DFT results

[DD-PBE0 on HSE06 geometries] monoclinic ZrO2 [No. 14], O_i-O_i pair, charge +1, spin 1/2, about C1 symmetry, nucleus: O with 3 Zr at 2.07 to 2.15 Å and 1 O at 2.24 Å, 2.24 Å from the atom with the most spin: isotropic ¹⁷O hyperfine coupling a = -26.1 MHz, axial ¹⁷O hyperfine coupling b (A∥ = a + 2b) = -26.6 MHz, quadrupole coupling eQVzz/h of ¹⁷O = -1.51 MHz, net spin on the atom (in its Voronoi cell) = 0.157 electrons
[r2SCAN+rVV10] a-Al2O3 (7.2 OH/nm²), surface O atom (bonded to 3 Al; accepting an H bond from O; 2.9 Å below the adsorbate-free surface's top heavy atom) beside intact adsorbed SiH3Cl, coverage 0.90 × 10¹⁴ cm⁻² (remark: one small patch, and a learned potential made the glass; the surface is metastable, as it has a lower form; a bond of the surface opens): shortest bond length O-Al = 1.78 Å, longest bond length O-Al = 1.93 Å, hydrogen-bond length from H to its acceptor (accepted from O) = 1.61 Å
[optB88-vdW//rev-vdW-DF2] the reaction CH2C(C)CH* → CH2C(C)C* + H* on Ru(10-15) (remark: the same calculation in rev-vdW-DF2 missed its lab check): activation barrier from the adsorbed reactant = 0.66 eV
[HSE06//r2SCAN+rVV10] GaAs(110), with one OH on each top Ga and one H on each top As (remark: the surface is metastable, as it has a lower form; a thin slab's edges, which may be those of its other face): valence band maximum relative to the vacuum level = -5.44 eV, conduction band minimum relative to the vacuum level = -3.32 eV
[harmonic transition-state theory on optB88-vdW//rev-vdW-DF2] reaction Co(EtCp)* + H* → Co* + EtCpH* on Al/Co-terminated CoAl(110), EtCpH: 1-ethylcyclopentadiene (remark: the same calculation in rev-vdW-DF2 missed its lab check on barriers; the saddle is only one stage's, and another may be higher; DFT didn't follow the whole path): log10 of the forward rate constant in s⁻¹ (200 °C, per site at unit coverages) = -11.2, log10 of the forward rate constant in s⁻¹ (300 °C, per site at unit coverages) = -7.3, log10 of the forward rate constant in s⁻¹ (400 °C, per site at unit coverages) = -4.6
[ωB97X-D3(BJ)] gaseous Y(OH)2⁺, singlet, cation of: dihydroxoyttrium: Hirshfeld charge on the Y atom = 1.42 e, Hirshfeld charge on each hydroxo ligand = -0.21 e
[r²SCAN] 2H-WS2 [P63/mmc], vacancy of W next to a vacancy of W, 2H polytype, at the measured lattice, charge 0: Bader charge of S (one atom 4.1 Å from the defect's centre) = -0.57 e, Bader charge of W (one atom 4.5 Å from the defect's centre) = 1.44 e, Bader charge of W (one atom 4.6 Å from the defect's centre) = 1.48 e, Bader charge of W (one atom 5.0 Å from the defect's centre) = 1.47 e
[DD-PBE0] an O vacancy in amorphous In-Ga oxide (In:Ga = 1:5), mean over samples, Fermi level at the conduction band minimum, against ½O2 (remark: a learned potential made the glass; not checked against measurements): lowest formation energy plus long-range migration barrier (charge +2) = 5.46 eV
[a collision-limit estimate on r2SCAN-D4//PBE0-D3(BJ) with Lindemann falloff] gas-phase reaction cyclo[C(CH3)CH2CH2CH2CH] → cyclo[C(CH3)CH2CH2CHCH] + H (remark: not checked against measurements): log10 of an upper bound on the rate constant in s⁻¹ (300 °C, in 100 Pa of N2) = -12.5
[r2SCAN+rVV10] lanthanum-doped wurtzite AlN, 25% of cation sites, column-ordered along the c direction, no applied stress, Al36La12N48 supercell, polarization reversed uniformly by way of the layered hexagonal phase: volume per cation site (at the transition state) = 26.75 Å³, c/a ratio (at the transition state) = 1.120, theoretical band gap (at the transition state) = 1.37 eV
[ωB97M-V/SMD//B3LYP-D4] aqueous-phase reaction Si(GeH3)(SiH3)(OH)-SiH3 + F⁻ (Si–Si cleavage, SiGe cluster model), explicit solvation by 3 further H2O, 1 mol dm⁻³ etchant, by an associative mechanism (remark: this method missed its lab check): electronic energy of the product complex relative to the separated reactants = -118.8 kJ/mol
[rev-vdW-DF2] Hf(OiPr)4 adsorbed on TiN(111), with a full layer of O in the places of the next N, coverage 0.68 per nm², reacted: split into HfC9H21O3 (on O) and C3H7O (on Ti), 1 Hf-O bond opened (remark: not checked against measurements; an idealized termination; counts from the monomer, though the vapour can be largely dimers; other products may be lower): reactive adsorption energy from the gas (negative if exothermic) = -2.56 eV
[HSE06 on r2SCAN geometries] a-InGaZnO4, In atom (neighbours O at 2.16, 2.18, 2.23 and 2.24 Å; H at 1.85 Å; nearest metal Ga at 3.16 Å; 1.85 Å from the defect) at interstitial H (charge -1; as H on metal; nearest metals In at 1.8 Å, In at 1.9 Å, Ga at 3.1 Å, Ga at 3.2 Å and Zn at 3.4 Å) (remark: such values missed their lab check, which had only other elements; a learned potential made the glass; usually not the lowest form at this charge; includes a lasting rearrangement of the glass): quadrupole coupling C_Q of ¹¹⁵In = -163 MHz, field-gradient asymmetry η = 0.26
[PBEsol] α-quartz SiO2(0001) with 9.7 geminal silanols per nm², band of the Si-O stretch of OH bonded to Si (mixed with the motion of the slab's own bonds; the lower in wavenumber of 2 such; one mode per cell), computational cell 1.4 nm² in area (remark: not checked against measurements; less sure, as it couples to atoms that were held): infrared intensity (per cell, field normal to the surface) = 400 km/mol
[B2GP-PLYP-D3(BJ)//ωB97X-D3(BJ)] electron ionization of gaseous NSi2H6 with neutral loss of SiH3N to leave SiH3⁺ and 2 free electrons, parent molecule: disilylaminyl radical (remark: not checked against measurements): thermochemical threshold energy at 0 K = 12.05 eV
[ωB97M-V//r2SCAN+rVV10] CdF2(111) surface, reaction Cd* + 2 F* + SiCl4(g) → Cd vacancy + CdFCl(g) + SiFCl3(g) at a top Cd atom (originally bonded to 7 F), periodic surface cell, 1.50 nm² in area (remark: r2SCAN+rVV10 missed its lab check on which materials etch): overall reaction energy per atom removed = 3.32 eV